We ran r2SCAN on TiIn₂ZnO₆ (No. 146) (remark: signs depend on the cell's orientation) and found that its piezoelectric coefficient d11 is -8.1 pC/N, its piezoelectric coefficient d14 is 17.1 pC/N, its piezoelectric coefficient d15 is 30.8 pC/N, its piezoelectric coefficient d22 is 6.6 pC/N, its piezoelectric coefficient d31 is 3.6 pC/N and its piezoelectric coefficient d33 is 19.6 pC/N.
We ran r2SCAN on Sn3Ge (P-4m2) (remark: without LO-TO splitting) and found that its top zone-centre optical mode is 214 cm⁻¹.
When NiCa₂Te₄O₁₀Cl₂ (No. 2) (at 300 K) is calculated with r2SCAN+U, the median heat-carrier speed in the most thermally conductive direction is 1.5 km/s and the κ-weighted median phonon lifetime for transport along the most conductive direction is 3.0 ps.
We ran HSE06 + spin-orbit coupling on p-type transport in WCaBa₂O₆ (No. 87) and found that its Seebeck coefficient at 300 K and a carrier concentration of 1e+18 cm⁻³ is 780 μV K⁻¹, its Seebeck coefficient at 300 K and a carrier concentration of 1e+19 cm⁻³ is 582 μV K⁻¹, its Seebeck coefficient at 300 K and a carrier concentration of 1e+20 cm⁻³ is 384 μV K⁻¹ and its Seebeck coefficient at 300 K and a carrier concentration of 1e+21 cm⁻³ is 188 μV K⁻¹.
When CuDy₃SiSe₇ (No. 173) is calculated with HSE06, the high-frequency dielectric constant is 7.64, the index of refraction is 2.76, the n_max − n_min is 0.048, the R (below E_g) is 0.220 and the electronic polarizability is 45.3 Å³ per formula unit.
We ran HSE06 on huntite-type YCr₃B₄O₁₂ and found that its high-frequency dielectric constant is 3.69, its index of refraction is 1.92, its n_max − n_min is 0.087, its R (below E_g) is 0.099 and its electronic polarizability is 21.9 Å³ per formula unit.
We ran r2SCAN+rVV10 and r2SCAN on BaLiSb (No. 194) and found that its average energy of the polar longitudinal-optic modes is 18 meV.
When AlInCa₂S₅ (No. 36) is calculated with r2SCAN, the most intense Raman peak is 304 cm⁻¹, the area % of the strongest Raman peak is 27, the scattering efficiency of the most intense Raman band is 590 ×10⁻⁹ per cm per sr, the spectrally integrated Raman efficiency (all bands) is 2200 ×10⁻⁹ per cm per sr and the isotropic average of the electronic dielectric tensor is 5.51.
We ran r2SCAN on VFe₃Se₄ (No. 81) (at 300 K) and found that its median MFP of heat-carrying phonons is 86 nm, its median group velocity v_g of the heat carriers is 1.7 km/s and its median phonon scattering time for heat-carrying modes is 44 ps.
We ran r2SCAN on Sr₂NBr (No. 166) and found that its high-frequency dielectric constant is 4.54, its ionic dielectric constant ε_ion is 9.03, its index of refraction is 2.13, its n_max − n_min is 0.051, its R (below E_g) is 0.130 and its electronic polarizability is 12.7 Å³ per formula unit.
We ran HSE06 on the O 1s level in paratellurite (TeO₂) and found that its core-electron binding energy (CEBE) measured from the VB top is 527.49 eV.
We ran r2SCAN on CrSmS₃ (No. 62) (at 600 K) and found that its phonon frequency at 50% of cumulative κ_lat (grain size 100 nm) is 72 cm⁻¹ and its phonon frequency at 90% of cumulative κ_lat (grain size 100 nm) is 218 cm⁻¹.
We ran r2SCAN and r2SCAN+rVV10 on In(TeO3)F (P21/c) and found that its high-frequency dielectric constant is 3.76, its ionic dielectric constant ε_ion is 7.09, its index of refraction is 1.94, its n_max − n_min is 0.212, its R (below E_g) is 0.102 and its electronic polarizability is 9.81 Å³ per formula unit.
When p-type transport in Ga₂CuAsS₂ (No. 119) is calculated with r2SCAN + spin-orbit coupling (remark: The undoped crystal's own electrons and holes change the coefficient by 10 μV/K or more up to 10¹⁹ per cm³ at 600 K and up to 10¹⁹ at 900 K, and the second set's often at heavier doping and lower temperature too. Those values, of which some even have their sign reversed, hang on the gap, and on giving electrons and holes the same relaxation time. r2SCAN usually makes a gap too narrow. HSE06 gives these bands a gap of 1.14 eV), the Seebeck coefficient at 600 K and a carrier concentration of 1e+18 cm⁻³ is 114 μV K⁻¹, the Seebeck coefficient at 600 K and a carrier concentration of 1e+19 cm⁻³ is 450 μV K⁻¹, the Seebeck coefficient at 600 K and a carrier concentration of 1e+20 cm⁻³ is 274 μV K⁻¹ and the Seebeck coefficient at 600 K and a carrier concentration of 1e+21 cm⁻³ is 116 μV K⁻¹.
When Bi₂Ba₃ (No. 164) (at 300 K) is calculated with r2SCAN+rVV10, the lattice thermal conductivity along the a axis is 0.90 W/m·K, the κ_L along b is 0.90 W/m·K and the κ_L along c is 0.94 W/m·K.
When holes in YHSe (P-6m2) is calculated with r2SCAN + spin-orbit coupling, the max. power factor/τ (Seebeck magnitude ≥ 100 μV/K, T = 900 K) is 14 ×10¹⁰ W/(m K² s).
We ran HSE06 + spin-orbit coupling on free carriers (electrons) in MgAs₂ (No. 98) and found that its max. power factor/τ (Seebeck magnitude ≥ 100 μV/K, T = 300 K) is 1.6 ×10¹⁰ W/(m K² s) and its max. power factor/τ (Seebeck magnitude ≥ 100 μV/K, T = 600 K) is 23 ×10¹⁰ W/(m K² s).
When RbFeS₂O₈ (No. 147) is calculated with r2SCAN+U, the highest phonon frequency ω_max is 1274 cm⁻¹, the average phonon frequency ⟨ω⟩ is 479 cm⁻¹, the T_D derived from the average phonon frequency is 918 K, the maximum phonon gap is 354 cm⁻¹, the zero-point vibrational energy is 89.0 meV atom⁻¹ and the c_V(298 K) is 0.594 J/(g K).
We ran r2SCAN on IrO₂ (No. 136) and found that its average linear coefficient of thermal expansion (CTE) at 1000 K is 5.5 ×10⁻⁶ K⁻¹ and its average linear coefficient of thermal expansion (CTE) at 1300 K is 5.7 ×10⁻⁶ K⁻¹.
We ran r2SCAN on ZnNaHP₂O₇ (No. 2) and found that its single-axis rms displacement u_rms (Na, 0 K) is 0.074 Å, its single-axis rms displacement u_rms (Zn, 0 K) is 0.044 Å, its single-axis rms displacement u_rms (H, 0 K) is 0.121 Å, its single-axis rms displacement u_rms (P, 0 K) is 0.041 Å and its single-axis rms displacement u_rms (O, 0 K) is 0.059 Å.
When p-type transport in TlHP₂O₇ (No. 14) is calculated with r2SCAN + spin-orbit coupling (remark: The holes are so heavy that they may hop rather than move in bands, which the calculation assumes), the Seebeck coefficient at 600 K and a carrier concentration of 1e+18 cm⁻³ is 801 μV K⁻¹, the Seebeck coefficient at 600 K and a carrier concentration of 1e+19 cm⁻³ is 602 μV K⁻¹, the Seebeck coefficient at 600 K and a carrier concentration of 1e+20 cm⁻³ is 403 μV K⁻¹ and the Seebeck coefficient at 600 K and a carrier concentration of 1e+21 cm⁻³ is 200 μV K⁻¹.
We ran HSE06 + spin-orbit coupling on electrons in Ag2CdSnSe3S (Cm) and found that its Seebeck coefficient at 300 K and a carrier concentration of 1e+18 cm⁻³ is -219 μV K⁻¹, its Seebeck coefficient at 300 K and a carrier concentration of 1e+19 cm⁻³ is -78 μV K⁻¹ and its Seebeck coefficient at 300 K and a carrier concentration of 1e+20 cm⁻³ is -23 μV K⁻¹.
When Cd₃Hg₂SeS₄ (No. 119) is calculated with r2SCAN + spin-orbit coupling (remark: The undoped crystal's own electrons and holes change the coefficient by 10 μV/K or more up to 10¹⁸ per cm³ at 600 K and up to 10¹⁹ at 900 K, and the second set's often at heavier doping and lower temperature too. Those values, of which some even have their sign reversed, hang on the gap, and on giving electrons and holes the same relaxation time. r2SCAN usually makes a gap too narrow. HSE06 gives these bands a gap of 0.99 eV), the intrinsic electrical conductivity divided by the relaxation time at 300 K is 0.00012 ×10¹⁸ per Ω m s, the intrinsic electrical conductivity divided by the relaxation time at 600 K is 0.040 ×10¹⁸ per Ω m s and the intrinsic electrical conductivity divided by the relaxation time at 900 K is 0.33 ×10¹⁸ per Ω m s.
When IrAlF₆ (No. 148) is calculated with r2SCAN, the maximum polar-mode LO frequency ω_LO is 732 cm⁻¹.
We ran HSE06 + spin-orbit coupling on free carriers (electrons) in TiZnCu₂S₄ (No. 121) and found that its Seebeck coefficient at 600 K and a carrier concentration of 1e+18 cm⁻³ is -658 μV K⁻¹, its Seebeck coefficient at 600 K and a carrier concentration of 1e+19 cm⁻³ is -460 μV K⁻¹, its Seebeck coefficient at 600 K and a carrier concentration of 1e+20 cm⁻³ is -268 μV K⁻¹ and its Seebeck coefficient at 600 K and a carrier concentration of 1e+21 cm⁻³ is -104 μV K⁻¹.
We ran HSE06 + spin-orbit coupling on p-type transport in Na₂MgC₂O₆ (No. 148) (remark: The holes are so heavy that they may hop rather than move in bands, which the calculation assumes) and found that its Seebeck coefficient at 600 K and a carrier concentration of 1e+18 cm⁻³ is 863 μV K⁻¹, its Seebeck coefficient at 600 K and a carrier concentration of 1e+19 cm⁻³ is 664 μV K⁻¹, its Seebeck coefficient at 600 K and a carrier concentration of 1e+20 cm⁻³ is 466 μV K⁻¹ and its Seebeck coefficient at 600 K and a carrier concentration of 1e+21 cm⁻³ is 266 μV K⁻¹.
We ran HSE06 + spin-orbit coupling on electrons in BaAg2GeSeS3 (Cm) and found that its Seebeck coefficient at 900 K and a carrier concentration of 1e+18 cm⁻³ is -450 μV K⁻¹, its Seebeck coefficient at 900 K and a carrier concentration of 1e+19 cm⁻³ is -258 μV K⁻¹ and its Seebeck coefficient at 900 K and a carrier concentration of 1e+20 cm⁻³ is -107 μV K⁻¹.
When PaYSe₄ (No. 12) is calculated with r2SCAN+rVV10, the c_V(298 K) is 0.226 J/(g K).
When CdZnO2 (Pmn21) is calculated with r2SCAN + spin-orbit coupling (remark: The undoped crystal's own electrons and holes change the coefficient by 10 μV/K or more up to 10¹⁹ per cm³ at 600 K and up to 10²⁰ at 900 K, and the second set's often at heavier doping and lower temperature too. Those values, of which some even have their sign reversed, hang on the gap, and on giving electrons and holes the same relaxation time. r2SCAN usually makes a gap too narrow. HSE06 gives these bands a gap of 1.47 eV), the thermoelectric power of the undoped crystal parallel to the a axis at 300 K is -536 μV K⁻¹, the thermoelectric power of the undoped crystal parallel to the a axis at 600 K is -246 μV K⁻¹, the thermoelectric power of the undoped crystal parallel to the a axis at 900 K is -159 μV K⁻¹, the intrinsic Seebeck coefficient along the b axis at 300 K is -510 μV K⁻¹, the intrinsic Seebeck coefficient along the b axis at 600 K is -241 μV K⁻¹ and the intrinsic Seebeck coefficient along the b axis at 900 K is -165 μV K⁻¹.
When electrons in ZrCl (R-3m) is calculated with HSE06 + spin-orbit coupling, the Seebeck coefficient at 900 K and a carrier concentration of 1e+18 cm⁻³ is -34 μV K⁻¹, the Seebeck coefficient at 900 K and a carrier concentration of 1e+19 cm⁻³ is -35 μV K⁻¹, the Seebeck coefficient at 900 K and a carrier concentration of 1e+20 cm⁻³ is -46 μV K⁻¹ and the Seebeck coefficient at 900 K and a carrier concentration of 1e+21 cm⁻³ is -100 μV K⁻¹.
When CaGa₂O₇B₂ (No. 155) is calculated with r2SCAN (remark: signs depend on the cell's orientation), the second-order non-linear optical coefficient d11 is 1.85 pm/V.
When ZnMg₂Te₃ (No. 9) is calculated with r2SCAN+rVV10, the average on-site harmonic force constant for magnesium is 82 N/m, the average on-site harmonic force constant for zinc is 81 N/m and the average on-site harmonic force constant for tellurium is 103 N/m.